| compound | symmetry | functional | VRH shear modulus G [GPa] | isotropic Young's modulus in the Voigt–Reuss–Hill (VRH) scheme [GPa] |
|---|---|---|---|---|
| BiS2Sb3Te4 | Cm | PET-MAD-S 1.6+D3(BJ) (machine-learned potential) | 17.88 | 45.19 |